DFT results

Calculations on Ag on the Ti site (AgTi) in Al2Ti (I41/amd) (site fraction 1/8) with r²SCAN yield an electronic density of states near the Fermi level (within about 0.4 eV) of 0.418 states/eV per atom.

Calculations on a neutral Ta antisite on the Sn site (TaSn) (site 1 of 2) in Sn3TaS8 (P-3m1) (36-atom supercell) with rVV10 yield an electronic density of states near the Fermi level (within about 0.4 eV) of 0.245 states/eV per atom.

With PBEsol, we obtain for neutral interstitial H (H_i) in La2PTe (R-3m) (28-atom supercell) an electronic density of states near the Fermi level (within about 0.4 eV) of 0.373 states/eV per atom.

With MS0, we obtain for Bi on the Se site (BiSe) (site 3 of 7) in W2Ta2SSe7 (P3m1) (site fraction 1/21) an electronic density of states near the Fermi level (within about 0.4 eV) of 0.480 states/eV per atom.

Calculations on ZrHfAsP (P63mc) with HISS yield an electronic density of states near the Fermi level (within about 0.4 eV) of 0.203 states/eV per atom.

Calculations on Ta substituting for Mo (next to 6 S) in Mo3ReS6Se2 (Imm2) (1 in 6) with HISS yield an electronic density of states near the Fermi level (within about 0.4 eV) of 0.104 states/eV per atom.

Calculations on the neutral W vacancy (VW) (next to 6 Ta and 2 W) in W3Ta2 (R-3m) (35-atom supercell) with PBEsol yield an electronic density of states near the Fermi level (within about 0.4 eV) of 0.545 states/eV per atom.

Calculations on TiZr2N (Immm) with TASK yield an electronic density of states near the Fermi level (within about 0.4 eV) of 0.587 states/eV per atom.

With HSE06, we obtain for a neutral Ge interstitial in Sr2Rh3PdGe4 (P-4m2) (30-atom cell) an electronic density of states near the Fermi level (within about 0.4 eV) of 0.406 states/eV per atom.

Calculations on P substituting for O in CuO (P42/mmc) (5% P) with HSE06 yield an electronic density of states near the Fermi level (within about 0.4 eV) of 0.322 states/eV per atom.

Calculations on PtIr5W2 (Amm2) with r2SCAN+SOC yield an electronic density of states near the Fermi level (within about 0.4 eV) of 0.653 states/eV per atom.

Calculations on a neutral Co-on-Ru antisite (next to 1 Co, 5 Ru and 8 Ti) in Ti3TaRu3Co (P4mm) (32-atom cell) with r²SCAN yield an electronic density of states near the Fermi level (within about 0.4 eV) of 0.415 states/eV per atom, a spin polarization around the Fermi energy of 38.06 %, a total magnetization of the cell of 7.951 Bohr magnetons and a maximum atom-resolved spin moment of 1.660 Bohr magnetons.

With HSE06, we obtain for Ru2TaHf3 (P4/mmm) an electronic density of states near the Fermi level (within about 0.4 eV) of 0.484 states/eV per atom.

Calculations on a neutral Zn antisite on the P site (ZnP) (5-fold site) in ZnIr4Ca2P3 (P-4m2) (30-atom supercell) with r2SCAN+SOC yield an electronic density of states near the Fermi level (within about 0.4 eV) of 0.339 states/eV per atom.

With rev-vdW-DF2, we obtain for a neutral Nb antisite on the Pt site (NbPt) in CuPt2Mo4Nb (P-4m2) (32-atom supercell) an electronic density of states near the Fermi level (within about 0.4 eV) of 0.760 states/eV per atom.

Calculations on neutral interstitial Y (Y_i) in YLaPS (R3m) (52-atom supercell) with r2SCAN+SOC yield an electronic density of states near the Fermi level (within about 0.4 eV) of 0.383 states/eV per atom.

With HSE06, we obtain for the neutral C vacancy (VC) (site 2 of 2) in Nb2Zr4C3N3 (C2/m) (36-atom supercell) an electronic density of states near the Fermi level (within about 0.4 eV) of 0.239 states/eV per atom.

Calculations on MgRh3B (Pm-3m) with HSE06 yield an electronic density of states near the Fermi level (within about 0.4 eV) of 0.507 states/eV per atom.

Calculations on the neutral Ca vacancy (VCa) (11-fold site) in NiCa6As2 (P-62m) (27-atom supercell) with LDA yield an electronic density of states near the Fermi level (within about 0.4 eV) of 0.598 states/eV per atom, a total magnetization of the cell of 0.000 Bohr magnetons and a maximum atom-resolved spin moment of 0.000 Bohr magnetons.

Calculations on Mn on the Nb site (MnNb) in Al3Pd2Nb (P4/mmm) (site fraction 1/4) with LDA yield an electronic density of states near the Fermi level (within about 0.4 eV) of 0.398 states/eV per atom, a spin polarization around the Fermi energy of -0.99 %, a total magnetization of the cell of 2.821 Bohr magnetons and a maximum atom-resolved spin moment of 3.067 Bohr magnetons.

With PBEsol, we obtain for Pb on the As site (PbAs) in lautite (CuAsS) (site fraction 1/16) an electronic density of states near the Fermi level (within about 0.4 eV) of 0.158 states/eV per atom.

With r²SCAN, we obtain for Mn on the vanadium site (Mn_V) in A15 V3Ge (site fraction 1/24) an electronic density of states near the Fermi level (within about 0.4 eV) of 1.113 states/eV per atom.

With HISS, we obtain for a neutral Ca-on-Rh antisite in Ca2Rh3P (R-3m) (24-atom cell) an electronic density of states near the Fermi level (within about 0.4 eV) of 0.294 states/eV per atom.

With r2SCAN-L, we obtain for Pt on the Pd site (PtPd) in InPd2La2 (P4/mbm) (site fraction 1/12) an electronic density of states near the Fermi level (within about 0.4 eV) of 0.669 states/eV per atom.

With PBEsol, we obtain for Pt2Ni (I41/amd) an electronic density of states near the Fermi level (within about 0.4 eV) of 1.476 states/eV per atom, a spin polarization around the Fermi energy of -30.17 % and a maximum atom-resolved spin moment of 0.701 Bohr magnetons.

Calculations on N substituting for C (site 1 of 2) in Ta4GaC3 (P63/mmc) (5.56% N) with HSE06 yield an electronic density of states near the Fermi level (within about 0.4 eV) of 0.260 states/eV per atom.

With HSE06, we obtain for a neutral Cu-on-Si antisite in SrCuGaSi2 (I-4m2) (25-atom cell) an electronic density of states near the Fermi level (within about 0.4 eV) of 0.183 states/eV per atom.

Calculations on the neutral Ta vacancy (VTa) in InRu3Ta2 (P4/mmm) (24-atom supercell) with rev-vdW-DF2 yield an electronic density of states near the Fermi level (within about 0.4 eV) of 0.291 states/eV per atom.

With PBEsol, we obtain for Nb substituting for Cu in Ba2CuO3 (Immm) (1 in 5) an electronic density of states near the Fermi level (within about 0.4 eV) of 0.178 states/eV per atom.

With PBEsol+SOC, we obtain for V3Ta3SiGe2 (P-62m) an electronic density of states near the Fermi level (within about 0.4 eV) of 0.799 states/eV per atom, a maximum atom-resolved spin moment of 0.814 Bohr magnetons and a max. abs. orbital moment on a single atom of 0.016 Bohr magnetons.

With optB86b-vdW, we obtain for SnVNb14 (P4/mmm) an electronic density of states near the Fermi level (within about 0.4 eV) of 1.182 states/eV per atom.

With r²SCAN, we obtain for W2Ta3N5 (Amm2) an electronic density of states near the Fermi level (within about 0.4 eV) of 0.341 states/eV per atom.